Computed values

Q: What does r²SCAN+rVV10 on rescaled r²SCAN geometries give for Cl at a vacancy trap on the Ir sublattice of IrSi (Pnma, No. 62) (Cl next to 4 Si and 1 Ir) (remark: not checked against measurements; the small cell strains the interstitial, raising its energy)?
A: The interstitial Cl–vacancy binding energy without zero-point correction (positive = attractive) is 3.44 eV and the Cl–vacancy binding energy (relative to interstitial Cl, positive for attraction, with r2SCAN ZPE correction) is 3.46 eV.

Q: What does RPBE on rescaled r²SCAN geometries give for Cl at a vacancy trap on the N sublattice of WN (Pm-3m, No. 221) (Cl next to 4 W and 8 N) (remark: not checked against measurements; the lowest interstitial has a host atom off its site, which may take a high barrier to reach; in the undisturbed crystal it would dissolve less, bind to vacancies much more strongly and perhaps move faster)?
A: The interstitial Cl–vacancy binding energy without zero-point correction (positive = attractive) is 3.16 eV and the Cl–vacancy binding energy (relative to interstitial Cl, positive for attraction, with r2SCAN ZPE correction) is 3.16 eV.

Q: What does PBEsol on rescaled r²SCAN geometries give for Cl at a vacancy trap on the Ti sublattice of Ti5Si3 (P63/mcm, No. 193) (the lowest of the inequivalent Ti sites, Cl next to 5 Ti) (remark: not checked against measurements; includes the vacancy's move to another kind of site; a site further from the vacancy may bind it more)?
A: The interstitial Cl–vacancy binding energy without zero-point correction (positive = attractive) is -0.04 eV and the Cl–vacancy binding energy (relative to interstitial Cl, positive for attraction, with r2SCAN ZPE correction) is -0.04 eV.

Task: estimate the r²SCAN result for Cl at a vacancy trap on the Zr sublattice of ZrB2 (P6/mmm, No. 191) (Cl next to 4 B and 2 Zr) (remark: not checked against measurements).
Answer: interstitial Cl–vacancy binding energy without zero-point correction (positive = attractive) 7.18 eV and ZPE-corrected binding energy of interstitial chlorine to the vacancy (positive for attraction) 7.23 eV

Task: estimate the r²SCAN result for Cl at a vacancy trap on the Al sublattice of Ni2Al3 (P-3m1, No. 164) (the lowest of the inequivalent Al sites, Cl next to 3 Al and 1 Ni, host Ni displaced off the lattice sites) (remark: not checked against measurements; the lowest interstitial has a host atom off its site, which may take a high barrier to reach; in the undisturbed crystal it would dissolve less, bind to vacancies much more strongly and perhaps move faster; includes the vacancy's move to another kind of site).
Answer: interstitial Cl–vacancy binding energy without zero-point correction (positive = attractive) 2.54 eV and ZPE-corrected binding energy of interstitial chlorine to the vacancy (positive for attraction) 2.54 eV

Task: estimate the PBEsol on rescaled r²SCAN geometries result for Cl at a vacancy trap on the Nb sublattice of NbB2 (P6/mmm, No. 191) (Cl next to 10 B and 2 Nb) (remark: not checked against measurements; the real crystal is probably full of vacancies, unlike this ideal one; the small cell strains the interstitial, raising its energy).
Answer: interstitial Cl–vacancy binding energy without zero-point correction (positive = attractive) 5.51 eV and Cl–vacancy binding energy (relative to interstitial Cl, positive for attraction, with r2SCAN ZPE correction) 5.54 eV

Task: estimate the RPBE on rescaled r²SCAN geometries result for Cl at a vacancy trap on the C sublattice of Ta2C (P-3m1, No. 164) (Cl next to 6 Ta) (remark: not checked against measurements; the lowest interstitial has a host atom off its site, which may take a high barrier to reach; in the undisturbed crystal it would dissolve less, bind to vacancies more strongly and perhaps move faster).
Answer: interstitial Cl–vacancy binding energy without zero-point correction (positive = attractive) 3.29 eV and Cl–vacancy binding energy (relative to interstitial Cl, positive for attraction, with r2SCAN ZPE correction) 3.29 eV